Calculations on Cs2Ba2TeO6 (space group C2/m) with r2SCAN yield an energy above the convex hull of 69 meV per atom, a cohesive energy (E_coh) of 4.26 eV/atom, a density of 5.14 g/cc and a formation energy E_f calculated with spin–orbit coupling (SOC) of -2.009 eV/atom.